First-principles data

With HSE06, we obtain for La₃MnSb in P4mm, No. 99 an E_form of -0.10 eV/atom.
Calculations on ZrSnTe₄ in P3m1, No. 156 with r²SCAN+D3(BJ) yield an E_form of -0.59 eV/atom.
With HSE06, we obtain for Nb5Zn in P-62m an E_form of 0.23 eV/atom.
Calculations on GaIn2B2As5 in Cm with r²SCAN+SOC (remark: doubtful: it includes the strain energy of another functional's geometry) yield an E_form of -0.05 eV/atom.
With MS2, we obtain for CsBeBr2Cl in Cmc21 (remark: doubtful: it includes the strain energy of another functional's geometry) an E_form of -1.64 eV/atom.
With PBEsol, we obtain for Mn5Si in R32 an E_form of -0.19 eV/atom.
With r²SCAN+rVV10, we obtain for ZrTi₃Te₈ in R-3m, No. 166 (remark: doubtful: it includes the strain energy of another functional's geometry) an E_form of -0.86 eV/atom.
Calculations on Hf₂RuCu in Fm-3m, No. 225 with RPA@r²SCAN yield an E_form of -0.38 eV/atom.
With WC, we obtain for BaAg₂Ge₂ in I4/mmm, No. 139 an E_form of -0.38 eV/atom.
With PBEsol, we obtain for Nb₂W₃Co₄ in P-3m1, No. 164 (remark: doubtful: this method may have relaxed the cell to another structure than the given one) an E_form of 0.14 eV/atom.
Calculations on TaCu₃ in Fm-3m, No. 225 with PBEsol yield an E_form of 0.10 eV/atom.
Calculations on alpha-AgGaO₂ in R-3m, No. 166 with HSE06 (remark: doubtful: it includes the strain energy of another functional's geometry) yield an E_form of -1.31 eV/atom.
With PBEsol, we obtain for Cu2ScGaSe4 in I-42m an E_form of -0.69 eV/atom.
With PET-MAD-S 1.6 (machine-learned potential), we obtain for Cs₂AuF in Cmcm, No. 63 an E_form of -1.56 eV/atom.
Calculations on Cu₂ZnGeS₃Te in Cm, No. 8 with LDA yield an E_form of -0.42 eV/atom.
Calculations on Zn5GaSn in P4/mmm with r2SCAN yield an E_form of 0.17 eV/atom.